Computed values

## ordered ZrIn1.5Al1.5 (space group P-4m2, no. 115), uniaxial strain ∥ [001]: +3%
DFT (PBE) results
density of states within about 0.2 eV of the Fermi level: 0.530 states/eV per atom
energy relative to the unstrained cell: 2.716 meV/atom
uniaxial stress, positive in tension: 1.504 GPa

## TiNbN2 (space group P4/mmm), +4.5% shear strain between [110] and [001]
rSCAN results
density of states within about 0.2 eV of the Fermi level: 0.452 states/eV per atom
mean Fermi velocity: 7.769 10⁵ m/s

## CsCl-type TiRh
r2SCAN meta-GGA results
density of states within about 0.2 eV of the Fermi level: 1.384 states/eV per atom
mean Fermi velocity: 3.616 10⁵ m/s

## Sn2VSe3Te3 (space group P3m1, no. 156)
PBE+D3(BJ) results
density of states within about 0.2 eV of the Fermi level: 0.625 states/eV per atom
spin polarisation near the Fermi level: 41.52 %
largest spin moment on one atom: 1.471 μB

## CoAg2Al5 (space group P-3m1)
vdW-DF-cx results
density of states within about 0.2 eV of the Fermi level: 0.452 states/eV per atom
spin polarisation near the Fermi level: -3.88 %
largest spin moment on one atom: 0.539 μB

## NbGeSb (space group P4/nmm, no. 129)
AM05 results
density of states within about 0.2 eV of the Fermi level: 0.261 states/eV per atom

## Hg2PBr (space group R3m, no. 160), (0001)-plane biaxial strain: -1.5%
DFT-LDA results
density of states within about 0.2 eV of the Fermi level: 0.123 states/eV per atom
energy relative to the unstrained cell: 4.840 meV/atom
mean in-plane stress, positive in tension: -1.843 GPa

## Ga2NP (space group P3m1), +2.4% uniaxial strain along [0001], other dimensions held
WC results
density of states within about 0.2 eV of the Fermi level: 0.095 states/eV per atom

## rock-salt YBi (space group Fm-3m, no. 225)
DFT-LDA results
density of states within about 0.2 eV of the Fermi level: 0.146 states/eV per atom

## Nb2Mo2Se5S (space group Pm), +2.4% biaxial strain in the (001) plane
GFN1-xTB (tight binding) results
density of states within about 0.2 eV of the Fermi level: 0.518 states/eV per atom
energy relative to the unstrained cell: 7.548 meV/atom
mean in-plane stress, positive in tension: 2.366 GPa

## LaNi2Ge2 (space group I4/mmm, no. 139)
DFT (PBE) results
density of states within about 0.2 eV of the Fermi level: 0.797 states/eV per atom

## Li3Al5 (space group P2/m)
DFT (PBEsol) results
remark: doubtful
density of states within about 0.2 eV of the Fermi level: 0.382 states/eV per atom

## Hg (space group P6/mmm, no. 191), uniaxial strain ∥ [0001]: +0.8%
DFT (PBE) results
remark: doubtful
density of states within about 0.2 eV of the Fermi level: 0.148 states/eV per atom

## WC-type NbN
optB88-vdW results
density of states within about 0.2 eV of the Fermi level: 0.115 states/eV per atom

## CoPt3Si4 (space group Pm, no. 6), +1.5% [010]/[001] shear strain
DFT (PBEsol) results
density of states within about 0.2 eV of the Fermi level: 0.264 states/eV per atom
energy relative to the unstrained cell: 1.126 meV/atom
shear stress: 1.725 GPa

## YNi2Ge2 (space group I4/mmm, no. 139)
r2SCAN meta-GGA results
density of states within about 0.2 eV of the Fermi level: 0.622 states/eV per atom

## HfNb3Si4 (space group Pm, no. 6), uniaxial strain ∥ [100]: +2.4%
DFT-LDA results
density of states within about 0.2 eV of the Fermi level: 0.532 states/eV per atom

## L12 Fe3Ni (space group Pm-3m)
PW91 results
density of states within about 0.2 eV of the Fermi level: 1.381 states/eV per atom
mean Fermi velocity: 2.622 10⁵ m/s
spin polarisation near the Fermi level: 18.81 %
largest spin moment on one atom: 1.814 μB

## SrCaMn2Bi4 (space group P4mm, no. 99), uniaxial strain ∥ [100]: +1.2%
DFT (PBE) results
remark: not the ground state; doubtful
density of states within about 0.2 eV of the Fermi level: 0.687 states/eV per atom

## GeScInSe4 (space group I-4m2, no. 119), (001)-plane biaxial strain: +2%
DFT-LDA results
density of states within about 0.2 eV of the Fermi level: 0.231 states/eV per atom

## TaNbW2 (space group P2/m), -3% uniaxial strain along [100], other dimensions held
vdW-DF-cx results
density of states within about 0.2 eV of the Fermi level: 0.605 states/eV per atom

## NbWS3Te (space group P3m1)
DFT-LDA results
density of states within about 0.2 eV of the Fermi level: 0.712 states/eV per atom

## In2CO (space group P4/mmm, no. 123), (001)-plane biaxial strain: +2%
MS2 results
density of states within about 0.2 eV of the Fermi level: 0.148 states/eV per atom

## 1T-PtTe2
rev-vdW-DF2 results
density of states within about 0.2 eV of the Fermi level: 0.432 states/eV per atom
mean Fermi velocity: 5.668 10⁵ m/s